## Al18Ga18N36 doped with calcium
VASP (HSE06 on PBE+U geometries) results
level above the valence edge: 1.037 eV
log10 of the hole capture coefficient: -6.90 cm³/s
DLTS peak temperature: 474 K
radiative electron capture coefficient: 0.187 10⁻¹³ cm³/s

## Al22Ga14N36 doped with magnesium
VASP (PBE+U) results
level above the valence edge: 0.5210 eV
barrier to hole capture: 0.00237 eV
log10 of the hole capture coefficient: -4.32 cm³/s
radiative electron capture coefficient: 1.00 10⁻¹³ cm³/s